Simulation summary

PBEsol+DMFT predicts that tetragonal Ag2CdVTe4 (silver cadmium vanadium telluride) in I-42m, tetragonal (uniaxial strain ∥ [001]: -1%) has a long-time d-shell moment in the paramagnet (maximum over sites) of 1.450 μ_B, a largest instantaneous d-shell magnetic moment of 2.250 μ_B and a m*/m_band of 2.480.
PBEsol+DMFT gives B2 RuAl in Pm-3m, cubic (shear strain of +4.5% between the [001] and [110] directions) a long-time d-shell moment in the paramagnet (maximum over sites) of 0.135 μ_B, a largest instantaneous d-shell magnetic moment of 1.405 μ_B and a m*/m_band of 1.202.
PBEsol+DMFT gives tetragonal Co2PtNi intermetallic in I4/mmm, tetragonal ((100) in-plane biaxial strain of -3%) a long-time d-shell moment in the paramagnet (maximum over sites) of 1.254 μ_B, a largest instantaneous d-shell magnetic moment of 1.774 μ_B and a m*/m_band of 2.962.
PBEsol+DMFT predicts that VNb2N3 in Cm has a long-time d-shell moment in the paramagnet (maximum over sites) of 0.070 μ_B, a largest instantaneous d-shell magnetic moment of 1.676 μ_B and a m*/m_band of 1.179.
PBEsol+DMFT gives cubic NiAu2Zn intermetallic in Fm-3m, cubic a long-time d-shell moment in the paramagnet (maximum over sites) of 0.224 μ_B, a largest instantaneous d-shell magnetic moment of 0.976 μ_B and a m*/m_band of 1.691.
PBEsol+DMFT predicts that tetragonal Ba2RuSnO6 (barium ruthenium tin oxide) in P4/mmm, tetragonal has a long-time d-shell moment in the paramagnet (maximum over sites) of 1.156 μ_B, a largest instantaneous d-shell magnetic moment of 1.832 μ_B and a m*/m_band of 2.429.
PBEsol+DMFT predicts that orthorhombic Ta2WTiC4 (tantalum tungsten titanium carbide) in Cmmm, orthorhombic has a long-time d-shell moment in the paramagnet (maximum over sites) of 0.056 μ_B, a largest instantaneous d-shell magnetic moment of 1.506 μ_B and a m*/m_band of 1.019.
PBEsol+DMFT predicts that VW in Cmmm has a long-time d-shell moment in the paramagnet (maximum over sites) of 0.211 μ_B, a largest instantaneous d-shell magnetic moment of 1.841 μ_B and a m*/m_band of 1.199.
PBEsol+DMFT gives Ti4GaSi in I422 a long-time d-shell moment in the paramagnet (maximum over sites) of 0.144 μ_B, a largest instantaneous d-shell magnetic moment of 1.650 μ_B and a m*/m_band of 1.180.
PBEsol+DMFT gives monoclinic CoNi3Fe2 intermetallic in P2/m, monoclinic a long-time d-shell moment in the paramagnet (maximum over sites) of 2.182 μ_B and a largest instantaneous d-shell magnetic moment of 2.559 μ_B.
PBEsol+DMFT gives rhombohedral Ag3NbSeTe3 in R3m, rhombohedral a long-time d-shell moment in the paramagnet (maximum over sites) of 0.067 μ_B and a largest instantaneous d-shell magnetic moment of 1.724 μ_B.
PBEsol+DMFT predicts that MnRu3Sn8 in P422 has a long-time d-shell moment in the paramagnet (maximum over sites) of 3.465 μ_B and a largest instantaneous d-shell magnetic moment of 3.622 μ_B.
PBEsol+DMFT predicts that orthorhombic SrCuO2 (strontium copper oxide) in Cmcm, orthorhombic (shear strain of +1.2% between the [010] and [001] directions) has a long-time d-shell moment in the paramagnet (maximum over sites) of 0.794 μ_B and a largest instantaneous d-shell magnetic moment of 0.922 μ_B.
PBEsol+DMFT predicts that MnIrGa in I4mm (remark: not the ground state) has a long-time d-shell moment in the paramagnet (maximum over sites) of 1.679 μ_B, a largest instantaneous d-shell magnetic moment of 2.519 μ_B and a m*/m_band of 3.257.
PBEsol+DMFT predicts that O1-NiO2 (shear strain of +4.5% between the [11-20] and [0001] directions) has a long-time d-shell moment in the paramagnet (maximum over sites) of 0.029 μ_B and a largest instantaneous d-shell magnetic moment of 1.192 μ_B.
PBEsol+DMFT predicts that IrCoNi2Si2 in P4mm has a long-time d-shell moment in the paramagnet (maximum over sites) of 0.618 μ_B, a largest instantaneous d-shell magnetic moment of 1.455 μ_B and a m*/m_band of 1.653.
PBEsol+DMFT gives tetragonal Pd5SiP in P4/mmm, tetragonal a long-time d-shell moment in the paramagnet (maximum over sites) of 0.017 μ_B, a largest instantaneous d-shell magnetic moment of 0.760 μ_B and a m*/m_band of 1.033.
PBEsol+DMFT predicts that rhombohedral LaFeO3 in R-3c, rhombohedral has a long-time d-shell moment in the paramagnet (maximum over sites) of 4.638 μ_B and a largest instantaneous d-shell magnetic moment of 4.671 μ_B.
PBEsol+DMFT gives LiNbIrTl in F-43m a long-time d-shell moment in the paramagnet (maximum over sites) of 0.000 μ_B and a largest instantaneous d-shell magnetic moment of 1.732 μ_B.
PBEsol+DMFT gives tetragonal MgNb2Ru3 intermetallic in P4/mmm, tetragonal a long-time d-shell moment in the paramagnet (maximum over sites) of 0.094 μ_B, a largest instantaneous d-shell magnetic moment of 1.700 μ_B and a m*/m_band of 1.146.
PBEsol+DMFT gives tetragonal Ba2CrVSO5 in I4mm, tetragonal (in the Ba2CrNbSO5 lattice) a long-time d-shell moment in the paramagnet (maximum over sites) of 3.013 μ_B and a largest instantaneous d-shell magnetic moment of 3.190 μ_B.
PBEsol+DMFT gives orthorhombic TaNbCr4C4N2 in Imm2, orthorhombic a long-time d-shell moment in the paramagnet (maximum over sites) of 0.114 μ_B, a largest instantaneous d-shell magnetic moment of 1.866 μ_B and a m*/m_band of 1.201.
PBEsol+DMFT predicts that trigonal CV2 in P-3m1, trigonal (uniaxial strain ∥ [11-20]: -2.4%) has a long-time d-shell moment in the paramagnet (maximum over sites) of 0.065 μ_B, a largest instantaneous d-shell magnetic moment of 1.767 μ_B and a m*/m_band of 1.196.
PBEsol+DMFT gives orthorhombic Mo2CoP (molybdenum cobalt phosphide) in Amm2, orthorhombic a long-time d-shell moment in the paramagnet (maximum over sites) of 0.061 μ_B, a largest instantaneous d-shell magnetic moment of 1.765 μ_B and a m*/m_band of 1.171.